Formula	Symmetry	Case	Method	Result	lab value
alpha-SnSe	Pnma, No. 62	+1.5% uniaxial strain along [010]	GW (G0W0 from PBE)	theoretical smallest direct gap 0.968 eV	unstrained SnSe (orthorhombic, Pnma): smallest direct gap 1.2 eV (300 K)
Cu2WS2Se2	Fmm2	at 4 GPa	PBE+D3(BJ)	theoretical VBM–CBM gap 0.70 eV	-
VRuBi2O6	P4/mmm, No. 123	at 12 GPa	vdW-DF-C09	magnetic moment per atom 0.06 μ_B/atom	-
MoTaTe4	-	freestanding sheet	DFT-r2SCAN	density of electronic states g(E) within roughly 0.2 eV on either side of the Fermi level 0.621 states/eV per atom	-